We ran r2SCAN + spin-orbit coupling on Rb4Na2BiSb (space group P-6m2) and found that its magnitude of the valence-band spin splitting is 0.00 meV and its spin-splitting energy ΔE (CB) is 0.00 meV.
When Na2Sc2ZrSe6 (space group C2/m) is calculated with r2SCAN + spin-orbit coupling, the magnitude of the valence-band spin splitting is 0.00 meV, the valence-band linear Rashba/Dresselhaus spin-splitting coefficient is 0.00 eV Å, the spin-splitting energy ΔE (CB) is 0.00 meV and the conduction band spin splitting parameter αc is 0.00 eV Å.
When RbKVSeS2 (space group C2/m) is calculated with r2SCAN + spin-orbit coupling, the magnitude of the valence-band spin splitting is 0.00 meV, the valence-band linear Rashba/Dresselhaus spin-splitting coefficient is 0.00 eV Å, the spin-splitting energy ΔE (CB) is 0.00 meV and the conduction band spin splitting parameter αc is 0.00 eV Å.
We ran r2SCAN + spin-orbit coupling on BaPbTeSe (space group P4/mmm) and found that its magnitude of the valence-band spin splitting is 0.00 meV, its valence-band linear Rashba/Dresselhaus spin-splitting coefficient is 0.00 eV Å, its spin-splitting energy ΔE (CB) is 0.00 meV and its conduction band spin splitting parameter αc is 0.00 eV Å.
When CsLiPbS2 (space group C2/m) is calculated with r2SCAN + spin-orbit coupling, the magnitude of the valence-band spin splitting is 0.00 meV, the valence-band linear Rashba/Dresselhaus spin-splitting coefficient is 0.00 eV Å, the spin-splitting energy ΔE (CB) is 0.00 meV and the conduction band spin splitting parameter αc is 0.00 eV Å.
We ran r2SCAN + spin-orbit coupling on FrAsTeO6 (space group P312) and found that its magnitude of the valence-band spin splitting is 1 meV and its spin-splitting energy ΔE (CB) is 0.00 meV.
We ran r2SCAN + spin-orbit coupling on C11H16N3O8P (space group P-1) and found that its magnitude of the valence-band spin splitting is 0.00 meV, its valence-band linear Rashba/Dresselhaus spin-splitting coefficient is 0.00 eV Å, its spin-splitting energy ΔE (CB) is 0.00 meV and its conduction band spin splitting parameter αc is 0.00 eV Å.
We ran r2SCAN + spin-orbit coupling on Fr2TlAsCl6 (space group Fm-3m) and found that its magnitude of the valence-band spin splitting is 0.00 meV, its valence-band linear Rashba/Dresselhaus spin-splitting coefficient is 0.00 eV Å, its conduction-band split-off energy is 0.65 eV, its spin-splitting energy ΔE (CB) is 0.00 meV and its conduction band spin splitting parameter αc is 0.00 eV Å.
We ran r2SCAN + spin-orbit coupling on TlNiPaS3 (space group Cmcm) and found that its magnitude of the valence-band spin splitting is 0.00 meV, its valence-band linear Rashba/Dresselhaus spin-splitting coefficient is 0.00 eV Å, its spin-splitting energy ΔE (CB) is 0.00 meV and its conduction band spin splitting parameter αc is 0.00 eV Å.
We ran r2SCAN + spin-orbit coupling on KAlSn2F8 (space group P-1) and found that its magnitude of the valence-band spin splitting is 0.00 meV, its valence-band linear Rashba/Dresselhaus spin-splitting coefficient is 0.00 eV Å, its spin-splitting energy ΔE (CB) is 0.00 meV and its conduction band spin splitting parameter αc is 0.00 eV Å.
We ran r2SCAN + spin-orbit coupling on Na2MgSnBr6 (space group R3) and found that its magnitude of the valence-band spin splitting is 14 meV, its spin-splitting energy ΔE (CB) is 6 meV and its conduction band spin splitting parameter αc is 0.13 eV Å.
When Cs2OSeCl4 (space group Cmcm) is calculated with r2SCAN + spin-orbit coupling, the magnitude of the valence-band spin splitting is 0.00 meV, the valence-band linear Rashba/Dresselhaus spin-splitting coefficient is 0.00 eV Å, the spin-splitting energy ΔE (CB) is 0.00 meV and the conduction band spin splitting parameter αc is 0.00 eV Å.
When ZnSb2O3Cl2 (space group Pnma) is calculated with r2SCAN + spin-orbit coupling, the magnitude of the valence-band spin splitting is 0.00 meV, the valence-band linear Rashba/Dresselhaus spin-splitting coefficient is 0.00 eV Å, the spin-splitting energy ΔE (CB) is 0.00 meV and the conduction band spin splitting parameter αc is 0.00 eV Å.
We ran r2SCAN + spin-orbit coupling on stillwellite-type PbBPO5 and found that its magnitude of the valence-band spin splitting is 8 meV, its spin-splitting energy ΔE (CB) is 18 meV and its conduction band spin splitting parameter αc is 0.23 eV Å.
We ran r2SCAN + spin-orbit coupling on PbTcO4I (space group C2/m) and found that its magnitude of the valence-band spin splitting is 0.00 meV, its valence-band linear Rashba/Dresselhaus spin-splitting coefficient is 0.00 eV Å, its spin-splitting energy ΔE (CB) is 0.00 meV and its conduction band spin splitting parameter αc is 0.00 eV Å.
We ran r2SCAN + spin-orbit coupling on GaPCl (space group R-3m) and found that its magnitude of the valence-band spin splitting is 0.00 meV, its valence-band linear Rashba/Dresselhaus spin-splitting coefficient is 0.00 eV Å, its spin-splitting energy ΔE (CB) is 0.00 meV and its conduction band spin splitting parameter αc is 0.00 eV Å.